First-principles data

| Formula | Space group | Case | experimental value | Theory | Remark | Result |
|---|---|---|---|---|---|---|
| CsLaF4 | P4/mmm | - | - | DFT (r2SCAN) | - | calculated band gap Eg 6.65 eV |
| TlAcSnCl6 | P3 | - | - | DFT (r2SCAN) | - | ε∞ 4.09 |
| rhombohedral Li3AuSe2 | No. 167 | - | - | r2SCAN+rVV10 | - | formation energy from the elements -1.03 eV/atom |
| B1 ScN | - | - | linear thermal expansion coefficient = 8.1 10⁻⁶/K (Debye-Scherrer X-ray diffraction) | PBEsol, quasi-harmonic to first order | - | direction-averaged linear CTE at 300 K from PBEsol 8.1 ppm/K; average linear thermal expansion coefficient from 300 to 1000 K calculated with PBEsol 9.6 ppm/K; average Grüneisen parameter at 300 K (PBEsol) 1.81; PBEsol thermal pressure coefficient at 300 K 5.07 MPa/K |
| cubic YAgS2 | No. 227 | - | - | DFT (r2SCAN) | without LO-TO splitting | highest-frequency Γ mode without LO–TO splitting 286 cm^-1 |
| triclinic NbPO5 | No. 2 | NSP calculation | - | DFT (r2SCAN) | - | formation energy from the elements -2.65 eV/atom |
| trigonal CsAu3Te2 | No. 164 | - | - | r2SCAN+rVV10 with independent particles and HSE06's gap | - | ion-clamped dielectric constant within the independent-particle approximation (IPA) 7.12; polarization anisotropy of the absorption onset 0.01 eV; theoretical maximum solar cell efficiency for a film 30 nm thick 4.3 %; optical absorption coefficient α at 589 nm 0.00 per μm |
| cubic K3Sc2V3O12 | No. 230 | - | - | DFT (PBEsol) | - | magnetic moment 0.00 μ_B/atom |
| Li2HgSeI2 | Cmc21 | - | - | G0W0@r2SCAN (with r2SCAN's spin-orbit coupling added) | - | calculated Eg^dir (G0W0+SOC) 4.53 eV; calculated minimum direct gap minus fundamental gap from G0W0 with spin-orbit coupling 0.00 eV |
| cubic BeTe | No. 216 | - | band gap = 2.8 eV (zinc blende, 300 K, indirect, optical reflection) | hybrid DFT (HSE06) | - | calculated band gap Eg 2.70 eV |
| rhombohedral LiAgY2S4 | No. 166 | - | - | DFT (r2SCAN) | - | V/N 21.0 A^3/atom |
| monoclinic PbV2O6 | No. 8 | - | - | r2SCAN+rVV10 | - | V/N 12.7 A^3/atom |
| cubic TlAlO2 | No. 227 | - | - | r2SCAN, of the electrons alone, at long wavelengths | - | refractive index (RI) 2.210; birefringence 0.000 |
| La2CF | P-3m1 | - | - | DFT (r2SCAN) | - | 300 K resistivity of 8-nm-wide square nanowires calculated with the r²SCAN functional 155.0 μΩ cm |
| triclinic Sr3Ru(CN)4 | No. 1 | - | - | r2SCAN, of the electrons alone, at long wavelengths | - | birefringence 0.335; refractive index (RI) 2.274 |
| KYGe4 | P-3m1 | - | - | DFT (PBEsol) | - | ρ(300 K) for 8 nm × 8 nm wire 77.1 μΩ cm |